Simulation summary

crystal	space group	system	method	nearest-neighbour As–O distance, charge state +7 [Å]	As off-site displacement, q = +7 [Å]
tetragonal PbTiO₃	P4mm	As incorporated on the O sublattice, lattice site of multiplicity 1 and Wyckoff letter b, bonded to 1 Ti, bond lengths averaging 1.76 Å	DFT-HSE06	1.78	2.42